First-principles data

[RPBE+U] Cs2MoHgF6 [No. 225]: magnetic moment = 0.20 μB/atom